Computed values

table salt [No. 225], (110) cleavage, cleaved between atomic layers 1.98 Å apart, each surface terminated by both Na and Cl by r2SCAN+rVV10 on r2SCAN geometries (remark: not checked against measurements) → relaxed work of separation (both faces together, in the 1×1 cell) 0.957 J/m², rigid work of separation (both faces together, unrelaxed) 1.013 J/m², peak traction (in rigid separation, estimated at r2SCAN's peak opening) 5.44 GPa
Co [P63/mmc], cleavage through a sheet of Cd on Co sites in the (0001) plane, 4.78 Cd per nm² or 1 per 4 primitive cells of the plane, neutral cell, cut between atomic planes 1.98 Å apart by RPBE on rescaled PBEsol geometries (remark: not checked against measurements) → relaxed work of separation (both faces together) 2.28 J/m²
Cu [Fm-3m], cleavage through a sheet of interstitial H in the (111) plane, 18.09 H per nm² or 1 per primitive cell of the plane, neutral cell, cut between atomic planes 2.06 Å apart by r²SCAN (remark: not checked against measurements) → relaxed work of separation (both faces together) 1.301 J/m²
silicon [No. 227], (110) cleavage, fracture between adjacent planes of atoms initially 1.92 Å apart by HSE06 on r2SCAN geometries (remark: not checked against measurements) → relaxed work of separation (both faces together, in the 1×1 cell) 3.47 J/m²
aluminum [No. 225], cleavage fracture on a (111) plane decorated with Sb_Al substitutional defects, Sb areal density 3.63 nm⁻², i.e. 1 per 4 in-plane primitive cells, uncharged cell, interlayer spacing 2.30 Å at the cut by r2SCAN+rVV10 on r2SCAN geometries (remark: not checked against measurements) → relaxed work of separation (both faces together) 1.368 J/m²
tantalum mononitride [No. 225], (100) cleavage, cut between atomic planes 2.20 Å apart, with Ta and N outermost on both sides, reconstructed in a cell of 4.40 × 4.40 Å by r2SCAN+rVV10 on r2SCAN geometries (remark: not checked against measurements; in r2SCAN the structure is unstable, or nearly so, even before it's strained; may depend on the slab's thickness; r2SCAN probably overstates the clean faces' magnetism) → relaxed work of separation (both faces together, for the lowest structure found in r2SCAN) 2.37 J/m²
zirconium monocarbide [No. 225], (110) cleavage, cleaved with a step, in-plane cell dimensions 4.71 × 6.66 Å by r²SCAN (remark: not checked against measurements) → relaxed work of separation (both faces together, for the lowest structure found in r2SCAN) 5.17 J/m²
iron [No. 229], (110) cleavage, fracture between adjacent planes of atoms initially 1.97 Å apart by r2SCAN+rVV10 on rescaled PBEsol geometries (remark: not checked against measurements) → relaxed work of separation (both faces together, in the 1×1 cell) 5.71 J/m², rigid work of separation (both faces together, unrelaxed) 5.72 J/m², peak traction (in rigid separation, estimated at PBEsol's peak opening) 34.8 GPa
Al2O3 [R-3c], cleavage on the (01-12) plane, corundum-type structure, cut between atomic planes 1.35 Å apart, with O outermost on both sides by r2SCAN+rVV10 on r2SCAN geometries (remark: not checked against measurements) → relaxed work of separation (both faces together, in the 1×1 cell) 4.37 J/m², rigid work of separation (both faces together, unrelaxed) 5.47 J/m², peak traction (in rigid separation, estimated at r2SCAN's peak opening) 44.4 GPa
beryllium [No. 194], (11$\bar{2}$0) cleavage, cleaved with a step, in-plane cell dimensions 3.57 × 7.84 Å by r²SCAN (remark: not checked against measurements) → relaxed work of separation (both faces together, for the lowest structure found in r2SCAN) 4.37 J/m²
tungsten disilicide [No. 139], (110) cleavage, C11b-type structure, split across a 2.27 Å interlayer gap, exposing tungsten and silicon on each face by r²SCAN (remark: not checked against measurements) → relaxed work of separation (both faces together, in the 1×1 cell) 4.89 J/m², rigid work of separation (both faces together, unrelaxed) 5.17 J/m², peak traction (in rigid separation) 38.9 GPa, opening at the peak traction 0.54 Å, rigid work of separation per broken bond 0.95 eV
fcc aluminum(111) electrodes sandwiching roughly 10 Å of melt-quenched TaN, lowest-energy one of 3 small samples, layers from the bottom up, close-packed rows in parallel, electrodes twinned by RPBE (remark: the same calculation in r2SCAN missed its lab check; a learned potential made the glass; the film is partly ordered; the parted faces rebuild) → relaxed work of separation (at the weakest rigid cut) 1.21 J/m²
rhodium metal [No. 225], cleavage fracture on a (111) plane decorated with Si_Rh substitutional defects, Si areal density 4.0 nm⁻², i.e. 1 per 4 in-plane primitive cells, uncharged cell, interlayer spacing 2.19 Å at the cut by r2SCAN+rVV10 on r2SCAN geometries (remark: not checked against measurements) → relaxed work of separation (both faces together) 4.99 J/m²
RuAl [Pm-3m], cleavage on the (110) plane, cut between atomic planes 2.11 Å apart, with Ru and Al outermost on both sides by RPBE on rescaled r2SCAN geometries (remark: not checked against measurements; may be of another magnetic state) → relaxed work of separation (both faces together, in the 1×1 cell) 4.13 J/m², rigid work of separation (both faces together, unrelaxed) 4.13 J/m², peak traction (in rigid separation, estimated at r2SCAN's peak opening) 30.1 GPa
iridium [No. 225], (111) cleavage through a layer of interstitial H, H areal density 3.91 nm⁻², i.e. 1 per 4 in-plane primitive cells, uncharged cell, interlayer spacing 2.22 Å at the cut by r2SCAN+rVV10 on r2SCAN geometries (remark: not checked against measurements) → relaxed work of separation (both faces together) 4.86 J/m²
CaF2 [Fm-3m], cleavage on the (211) plane, fluorite-type structure, cut between atomic planes 1.11 Å apart, with Ca and F outermost on both sides by PBEsol on rescaled r2SCAN geometries (remark: not checked against measurements; may depend on the slab's thickness) → relaxed work of separation (both faces together, in the 1×1 cell) 1.241 J/m²
FeAl [Pm-3m], cleavage on the (100) plane, cut between atomic planes 1.42 Å apart, with Fe outermost on one side and Al on the other by RPBE on rescaled r2SCAN geometries (remark: not checked against measurements) → relaxed work of separation (both faces together, in the 1×1 cell) 5.09 J/m², rigid work of separation (both faces together, unrelaxed) 5.35 J/m², peak traction (in rigid separation, estimated at r2SCAN's peak opening) 31.6 GPa
vanadium trialuminide [No. 139], (001) cleavage, D022 structure, cut between atomic planes 2.06 Å apart, with Al outermost on one side and V and Al on the other by r²SCAN (remark: not checked against measurements; r2SCAN probably overstates the clean faces' magnetism) → relaxed work of separation (both faces together, in the 1×1 cell) 4.33 J/m², rigid work of separation (both faces together, unrelaxed) 4.40 J/m², peak traction (in rigid separation) 28.6 GPa, opening at the peak traction 0.64 Å, rigid work of separation per broken bond 0.48 eV
zinc sulphide [No. 216], (111) cleavage, cut with steps, periodic cell with sides 7.63 and 7.63 Å and included angle 60° by HSE06 on r2SCAN geometries (remark: not checked against measurements; may depend on the slab's thickness) → relaxed work of separation (both faces together, for the lowest structure found in r2SCAN) 1.411 J/m²
zinc [No. 194], (10$\bar{1}$0) cleavage, fracture between adjacent planes of atoms initially 1.51 Å apart by r²SCAN (remark: not checked against measurements; may depend on the slab's thickness) → relaxed work of separation (both faces together, in the 1×1 cell) 1.722 J/m²
NbC [Fm-3m], cleavage on the (111) plane, cut between atomic planes 1.29 Å apart, with C outermost on one side and Nb on the other by r2SCAN+rVV10 on r2SCAN geometries (remark: not checked against measurements) → relaxed work of separation (both faces together, in the 1×1 cell) 9.08 J/m², rigid work of separation (both faces together, unrelaxed) 10.52 J/m², peak traction (in rigid separation, estimated at r2SCAN's peak opening) 67.0 GPa
MgO [Fm-3m], cleavage on the (311) plane, with a stepped cut in a cell of 5.14 × 5.93 Å at 107° by HSE06 on r2SCAN geometries (remark: not checked against measurements; may depend on the slab's thickness; may be of another magnetic state) → relaxed work of separation (both faces together, for the lowest structure found in r2SCAN) 4.45 J/m²
TiSi2 [Fddd], cleavage on the (011) plane, C54 structure, axes b < a < c, cut between atomic planes 2.08 Å apart, with Ti and Si outermost on both sides by RPBE on rescaled r2SCAN geometries (remark: not checked against measurements; may be of another magnetic state) → relaxed work of separation (both faces together, in the 1×1 cell) 3.38 J/m², rigid work of separation (both faces together, unrelaxed) 3.63 J/m², peak traction (in rigid separation, estimated at r2SCAN's peak opening) 28.5 GPa
titanium mononitride [No. 225], (210) cleavage, cleaved between atomic layers 0.95 Å apart, each surface terminated by both Ti and N by PBEsol on rescaled r2SCAN geometries (remark: not checked against measurements; may be of another magnetic state) → relaxed work of separation (both faces together, in the 1×1 cell) 4.63 J/m², rigid work of separation (both faces together, unrelaxed) 5.77 J/m², peak traction (in rigid separation, estimated at r2SCAN's peak opening) 42.2 GPa